Compound; System; Method; Remark; Result
wet-etch step in which aqueous H2PO4⁻ breaks the In-O bond of the In2O3 cluster model In(OH)2(H2O)-OIn(OH)2(H2O); 3 additional explicit water molecules, 1 M etchant, pathway in which the metal first binds the incoming group; ωB97M-V/SMD//B3LYP-D4; "this method missed its lab check; includes the metal's uptake of water; the metal may hold too few waters; forms with a further bridge, which can be much lower, were left out"; "Gibbs energy of the reactant complex relative to the separated reactants (25 °C) -68.4 kJ/mol; Gibbs energy of the first transition state relative to the separated reactants (In-O forms and H transfer, 25 °C) -56.4 kJ/mol; Gibbs energy of the intermediate relative to the separated reactants (with the bond whole and a new group other than water on the metal, 25 °C) -99.9 kJ/mol; Gibbs energy of the second transition state relative to the separated reactants (In-O breaks, 25 °C) -56.3 kJ/mol; Gibbs energy of the product complex relative to the separated reactants (25 °C) -65.2 kJ/mol"
the aqueous cleavage of the Si-C bond of Si(OH)3-CH3 (a cluster model of a low-k organosilicate) by OH⁻; no further explicit waters, etchant at 1 mol/L, associative path; LC-ωPBE-D3(BJ)/SMD//B3LYP-D4; "this method missed its lab check; with so few waters the separated reactants lie too high, so the etchant seems too reactive"; "Gibbs energy of the reactant complex relative to the separated reactants (25 °C) -40.1 kJ/mol; Gibbs energy of the first transition state relative to the separated reactants (Si-O forms, 25 °C) 20.3 kJ/mol; Gibbs energy of the intermediate relative to the separated reactants (adduct, 25 °C) -5.1 kJ/mol; Gibbs energy of the second transition state relative to the separated reactants (Si-C breaks and H transfer, 25 °C) 82.9 kJ/mol; Gibbs energy of the product complex relative to the separated reactants (25 °C) -120.8 kJ/mol"
water attack that cleaves the Hf–N bond of the oxidized hafnium nitride surface model HfF3-NHHf(OH)3 in an aqueous medium; hydrolysis in pure H₂O, 3 explicit waters in addition to the reactants; ωB97M-V/SMD//B3LYP-D4; "this method missed its lab check; includes the metal's uptake of water; the metal may hold too few waters; forms with a further bridge, which can be much lower, were left out"; "Gibbs energy of the reactant complex relative to the separated reactants (25 °C) -204.4 kJ/mol; Gibbs energy of the transition state relative to the separated reactants (Hf-N breaks, 25 °C) -144.3 kJ/mol; Gibbs energy of the product complex relative to the separated reactants (25 °C) -233.9 kJ/mol"
wet-etch step in which aqueous HF2⁻ breaks the Si-H bond of the silicon model cluster SiH(SiH3)F-H; associative pathway, 3 additional explicit waters, etchant concentration 1 mol/L; DLPNO-CCSD(T)/CBS//B3LYP-D4 plus ωB97M-V/SMD solvation; this method missed its lab check; "Gibbs energy of the reactant complex relative to the separated reactants (25 °C) 27.6 kJ/mol; Gibbs energy of the intermediate relative to the separated reactants (adduct, 25 °C) 15.4 kJ/mol; Gibbs energy of the second transition state relative to the separated reactants (Si-O forms, Si-H breaks and H transfer, 25 °C) 60.9 kJ/mol; Gibbs energy of the product complex relative to the separated reactants (25 °C) -92.4 kJ/mol"
N(CH3)4⁺-assisted Si–Ge cleavage by aqueous OH⁻ in the SiH(OH)2-GeH3 model of SiGe; 1 M pre-complexed etchant, +3 explicit H2O, associative route; r²SCAN-D4/SMD//B3LYP-D4; this method missed its lab check; "Gibbs energy of the reactant complex relative to the separated reactants (25 °C) -19.9 kJ/mol; Gibbs energy of the first transition state relative to the separated reactants (Si-O forms and 2 H transfers, 25 °C) 26.8 kJ/mol; Gibbs energy of the first intermediate relative to the separated reactants (adduct, 25 °C) -2.3 kJ/mol; Gibbs energy of the second intermediate relative to the separated reactants (with the bond broken and a new group on the center, 25 °C) -52.9 kJ/mol; Gibbs energy of the third transition state relative to the separated reactants (H transfer, 25 °C) -46.6 kJ/mol; Gibbs energy of the product complex relative to the separated reactants (25 °C) -108.6 kJ/mol"
wet-etch step in which aqueous NH2O⁻ breaks the Ge-Si bond of the SiGe cluster model GeH(OH)2-SiH3; associative pathway, 3 additional explicit waters, etchant concentration 1 mol/L; ωB97M-V/SMD//B3LYP-D4; this method missed its lab check; "Gibbs energy of the reactant complex relative to the separated reactants (25 °C) 0.6 kJ/mol; Gibbs energy of the first transition state relative to the separated reactants (Ge-O forms and H transfer, 25 °C) 20.0 kJ/mol; Gibbs energy of the first intermediate relative to the separated reactants (adduct, 25 °C) 7.1 kJ/mol; Gibbs energy of the second transition state relative to the separated reactants (Ge-Si breaks, 25 °C) 84.4 kJ/mol; Gibbs energy of the second intermediate relative to the separated reactants (with the bond broken and a new group on the center, 25 °C) 66.6 kJ/mol; Gibbs energy of the third transition state relative to the separated reactants (H transfer, 25 °C) 79.1 kJ/mol"
Zr–O bond cleavage in Zr(OH)F2-OZr(OH)3 (a cluster model of ZrO2) by HF together with H3O⁺ in aqueous solution; via initial addition of the incoming ligand to the metal, 1 M etchant as a preformed complex, 3 added explicit waters; LC-ωPBE-D3(BJ)/SMD//B3LYP-D4; "this method missed its lab check; includes the metal's uptake of water; the metal may hold too few waters; forms with a further bridge, which can be much lower, were left out"; "Gibbs energy of the reactant complex relative to the separated reactants (25 °C) -143.3 kJ/mol; Gibbs energy of the first transition state relative to the separated reactants (Zr-F forms, 25 °C) -106.0 kJ/mol; Gibbs energy of the first intermediate relative to the separated reactants (with the bond whole and a new group other than water on the metal, 25 °C) -172.6 kJ/mol; Gibbs energy of the second transition state relative to the separated reactants (2 H transfers, 25 °C) -131.9 kJ/mol; Gibbs energy of the second intermediate relative to the separated reactants (with the bond whole and a new group other than water on the metal, 25 °C) -183.8 kJ/mol; Gibbs energy of the third transition state relative to the separated reactants (Zr-O breaks, 25 °C) -126.3 kJ/mol"
aqueous Si–N hydrolysis (cluster: Si(CH3)(OH)2-NHSiH3, model for: SiCN, reagent: H2O, assisting species: NH3); associative pathway, 3 additional explicit waters, etchant concentration 1 mol/L; r²SCAN-D4/SMD//B3LYP-D4; this method missed its lab check; "Gibbs energy of the reactant complex relative to the separated reactants (25 °C) 15.7 kJ/mol; Gibbs energy of the first transition state relative to the separated reactants (Si-O forms and H transfer, 25 °C) 56.9 kJ/mol; Gibbs energy of the first intermediate relative to the separated reactants (adduct, 25 °C) 58.8 kJ/mol; Gibbs energy of the second transition state relative to the separated reactants (H transfer, 25 °C) 65.5 kJ/mol; Gibbs energy of the second intermediate relative to the separated reactants (adduct, 25 °C) 36.9 kJ/mol; Gibbs energy of the product complex relative to the separated reactants (25 °C) -24.6 kJ/mol"
aqueous Al-N bond-breaking reaction between HF and the [Al(OH)3-NH2]⁻ cluster model of AlN in caustic solution; 3 additional explicit water molecules, 1 M etchant, pathway in which the metal first binds the incoming group; r²SCAN-D4/SMD//B3LYP-D4; "this method missed its lab check; includes the metal's uptake of water; the metal may hold too few waters"; Gibbs energy of the reactant complex relative to the separated reactants (25 °C) -81.3 kJ/mol
aqueous cleavage of the In-O bond of In(OH)2(H2O)-OSn(OH)3 (a cluster model of an oxide of In, Ga, Zn or Sn, such as IGZO or ITO) by HF2⁻; 3 additional explicit water molecules, 1 M etchant, pathway in which the metal first binds the incoming group; ωB97M-V/C-PCM//B3LYP-D4; "this method missed its lab check; includes the metal's uptake of water; the metal may hold too few waters; forms with a further bridge, which can be much lower, were left out"; "Gibbs energy of the reactant complex relative to the separated reactants (25 °C) -98.8 kJ/mol; Gibbs energy of the first transition state relative to the separated reactants (In-F forms and H transfer, 25 °C) -95.3 kJ/mol; Gibbs energy of the second transition state relative to the separated reactants (In-F forms and In-O breaks, 25 °C) -112.4 kJ/mol; Gibbs energy of the second intermediate relative to the separated reactants (with the bond whole and a new group other than water on the metal, 25 °C) -174.5 kJ/mol; Gibbs energy of the third transition state relative to the separated reactants (In-O breaks, 25 °C) -115.5 kJ/mol"
Si–Si bond rupture on H₂O attack in aqueous medium (silicon represented by the cluster Si(OH)3–SiH2SiH3); microsolvated by 3 additional waters, in pure water, associative channel; ωB97M-V/SMD//B3LYP-D4; this method missed its lab check; "Gibbs energy of the reactant complex relative to the separated reactants (25 °C) 9.9 kJ/mol; Gibbs energy of the first intermediate relative to the separated reactants (adduct, 25 °C) 49.9 kJ/mol; Gibbs energy of the second transition state relative to the separated reactants (Si-Si breaks and H transfer, 25 °C) 90.2 kJ/mol; Gibbs energy of the second intermediate relative to the separated reactants (with the bond broken and a new group on the center, 25 °C) 57.2 kJ/mol; Gibbs energy of the third transition state relative to the separated reactants (2 H transfers, 25 °C) 64.0 kJ/mol; Gibbs energy of the product complex relative to the separated reactants (25 °C) -92.4 kJ/mol"
the aqueous cleavage of the Zr-O bond of Zr(OH)3-OZr(OH)3 (a cluster model of ZrO2) by F⁻; no further explicit waters, etchant at 1 mol/L, a path on which the metal first binds the new group; r²SCAN-D4/SMD//B3LYP-D4; "this method missed its lab check; includes the metal's uptake of water; the metal may hold too few waters; with so few waters the separated reactants lie too high, so the etchant seems too reactive; forms with a further bridge, which can be much lower, were left out"; "Gibbs energy of the reactant complex relative to the separated reactants (25 °C) -58.2 kJ/mol; Gibbs energy of the first transition state relative to the separated reactants (Zr-F forms, 25 °C) -42.8 kJ/mol; Gibbs energy of the intermediate relative to the separated reactants (with the bond whole and a new group other than water on the metal, 25 °C) -107.2 kJ/mol; Gibbs energy of the second transition state relative to the separated reactants (Zr-O breaks, 25 °C) -20.3 kJ/mol; Gibbs energy of the product complex relative to the separated reactants (25 °C) -21.7 kJ/mol"
the aqueous cleavage of the Ge-Si bond of Ge(SiH3)(OH)2-SiH3 (a cluster model of SiGe) by HF; 4 further explicit waters, etchant at 1 mol/L, direct path with no adduct; r²SCAN-D4/SMD//B3LYP-D4; this method missed its lab check; "Gibbs energy of the reactant complex relative to the separated reactants (25 °C) 11.6 kJ/mol; Gibbs energy of the first transition state relative to the separated reactants (Ge-F forms and Ge-Si breaks, 25 °C) 139.5 kJ/mol; Gibbs energy of the intermediate relative to the separated reactants (with the bond broken and a new group on the center, 25 °C) 133.1 kJ/mol; Gibbs energy of the second transition state relative to the separated reactants (2 H transfers, 25 °C) 127.7 kJ/mol; Gibbs energy of the product complex relative to the separated reactants (25 °C) -14.5 kJ/mol"
Si-O bond-breaking reaction in wet etching of As-doped oxide (modeled as a Si(OH)3-OAs(OH)2 cluster) by aqueous H2F3⁻; associative pathway, 3 additional explicit waters, etchant concentration 1 mol/L; r²SCAN-D4/SMD//B3LYP-D4; this method missed its lab check; "Gibbs energy of the reactant complex relative to the separated reactants (25 °C) -8.5 kJ/mol; Gibbs energy of the first transition state relative to the separated reactants (Si-F forms and H transfer, 25 °C) 40.5 kJ/mol; Gibbs energy of the first intermediate relative to the separated reactants (adduct, 25 °C) 14.1 kJ/mol; Gibbs energy of the second transition state relative to the separated reactants (H transfer, 25 °C) 18.5 kJ/mol; Gibbs energy of the second intermediate relative to the separated reactants (adduct, 25 °C) 13.1 kJ/mol; Gibbs energy of the product complex relative to the separated reactants (25 °C) -14.6 kJ/mol"
cleavage of the Ge-H bond of GeH2(SiH3)-H (a cluster model of SiGe) by F⁻ with NH4⁺ in aqueous solution; adduct-free direct pathway, 1 M etchant as a preformed complex, 3 added explicit waters; ωB97M-V/SMD//B3LYP-D4; this method missed its lab check; "Gibbs energy of the reactant complex relative to the separated reactants (25 °C) 33.0 kJ/mol; Gibbs energy of the transition state relative to the separated reactants (Ge-F forms, Ge-H breaks and H transfer, 25 °C) 144.3 kJ/mol; Gibbs energy of the product complex relative to the separated reactants (25 °C) 44.1 kJ/mol"
the aqueous cleavage of the Si-Si bond of SiH(SiH3)2-SiH3 (a cluster model of silicon) by HF; 1 further explicit water, etchant at 1 mol/L, associative path; ωB97M-V/C-PCM//B3LYP-D4; this method missed its lab check; "Gibbs energy of the reactant complex relative to the separated reactants (25 °C) 32.1 kJ/mol; Gibbs energy of the first transition state relative to the separated reactants (Si-F forms and H transfer, 25 °C) 183.2 kJ/mol; Gibbs energy of the intermediate relative to the separated reactants (adduct, 25 °C) 176.3 kJ/mol; Gibbs energy of the second transition state relative to the separated reactants (Si-Si breaks and H transfer, 25 °C) 187.0 kJ/mol; Gibbs energy of the product complex relative to the separated reactants (25 °C) -46.1 kJ/mol"